monolayer PdS2 stacked on monolayer ZrSSe by r²SCAN+rVV10 with HSE06 band edges (remark: this method failed a lab check: barrier for holes) -> valence band step from PdS2 to ZrSSe -0.0603 eV
I41/amd Sn(110) on Pm-3m TbMg(110), fit 2 by r²SCAN+rVV10 -> work per unit area to separate the interface into two free surfaces 2.19 J m⁻², shortest film–substrate distance 2.92 Å, V_CPD 0.845 eV
Mn4FeGe3(10-12) (#162) by r2SCAN meta-GGA -> work function φ 4.39 eV
monoclinic LaNbO4(010)/cubic AlP(110) interface by r²SCAN+rVV10 with HSE06 band edges -> valence band step from AlP to LaNbO4 -3.17 eV, conduction band step from AlP to LaNbO4 -0.176 eV
cubic Ag2MoO4(111)/hexagonal WSe2(0001) interface by r²SCAN+rVV10 with HSE06 band edges -> valence band step from WSe2 to Ag2MoO4 -0.111 eV, conduction band step from WSe2 to Ag2MoO4 1.97 eV
cubic BaNbO3(100) on top of cubic PbS(100) by r²SCAN+rVV10 (remark: this method failed a lab check: work of separation) -> work per unit area to separate the interface into two free surfaces 1.50 J m⁻²
I4/mmm TiH2(101) on I41/amd GdVO4(110) by r²SCAN+rVV10 with HSE06 band edges (remark: this method failed a lab check: a barrier's change between two metals on one substrate; 4f levels left out) -> φBn 0.480 eV, φBp 3.98 eV
P4/mmm MnIr(112) on Im-3m Mo(110) by r²SCAN+rVV10 -> work per unit area to separate the interface into two free surfaces 4.58 J m⁻², shortest film–substrate distance 2.42 Å, V_CPD -0.382 eV
hexagonal Pt2Si3(0001) on top of monoclinic Ni3Sn4(100), fit 4 by r²SCAN+rVV10 -> shortest film–substrate distance 2.20 Å, V_CPD 0.169 eV
tetragonal CdZnTe2(001) [zincblende (100)] covered by cubic HfIr3(100) by r²SCAN+rVV10 with HSE06 band edges (remark: this method failed a lab check: a barrier's change between two metals on one substrate) -> φBn 1.05 eV, φBp 0.482 eV
R-3m NaTmS2(0001) on I-42d CuGaSe2(101) by r²SCAN+rVV10 with HSE06 band edges (remark: 4f levels left out) -> valence band step from CuGaSe2 to NaTmS2 1.20 eV, conduction band step from CuGaSe2 to NaTmS2 3.00 eV
cubic KF(100) on top of cubic LaN(100), fit 2 by r²SCAN+rVV10 -> work per unit area to separate the interface into two free surfaces 0.279 J m⁻², shortest film–substrate distance 2.78 Å, dipole potential step across the interface -0.826 eV
cubic ZrN(100) on top of cubic GaN(100) by r²SCAN+rVV10 (remark: this method failed a lab check: work of separation) -> work per unit area to separate the interface into two free surfaces 4.00 J m⁻²
NbV on amorphous ZrO2 by r2SCAN meta-GGA (remark: a learned potential made the glass) -> work function of the separated electrode 3.90 eV, unrelaxed work of separation 3.77 J m⁻²
cubic GeTe(100) on top of monoclinic As2Te3(100), fit 2 by r²SCAN+rVV10 -> work per unit area to separate the interface into two free surfaces 0.327 J m⁻², shortest film–substrate distance 3.05 Å, dipole potential step across the interface -0.0227 eV
Ta3La in contact with a-SiO2 by r2SCAN meta-GGA (remark: a learned potential made the glass) -> effective work function (EWF) 3.22 eV, work function of the separated electrode 2.56 eV, unrelaxed work of separation 2.07 J m⁻²